DFT results

CsRb2KH4 (Cmmm) by r2SCAN → ΔE_f -0.3 eV/atom
TiZrC (P3m1) by PBEsol → ΔE_f -0.6 eV/atom
Ru2HfGe2 (I4/mmm) by PBEsol → ΔE_f -0.4 eV/atom
Ru2CoAl3 (Cmmm) by OFR2 → ΔE_f -0.6 eV/atom
Ti2Sn3S4Se6 (P3m1) by HSE06 (remark: doubtful: it includes the strain energy of another functional's geometry) → ΔE_f -0.7 eV/atom
In2SeCl4 (I4/mmm) by r2SCAN → ΔE_f -0.7 eV/atom
GaAlAs2 (Pmm2) by PBEsol → ΔE_f -0.4 eV/atom
KCuS (P63/mmc) by PBEsol → ΔE_f -0.7 eV/atom